First-principles data

dangling bond on an O atom bonded to two Al, near the interface between amorphous Al₂O₃ and 1L MoS₂, 2.1 Å into the amorphous Al2O3 from interface 2; r2SCAN+rVV10 (remark: one site in one model; shallow levels aren't counted); stable charge across the gap of monolayer MoS2: -1 e